{"formula": "Mg2ZnN2", "sg": "I4/mmm", "case": "(110) surface, 13.3 Å film", "xc": "HSE03", "ionization energy [eV]": 4.73}
{"formula": "TeSe2", "case": "Cl substituting for Se in a sheet, 1 in 24", "xc": "HISS", "computed gap between filled and empty levels [eV]": 1.234, "net spin moment of the cell [μB]": 1, "largest spin moment on one atom [μB]": 0.532}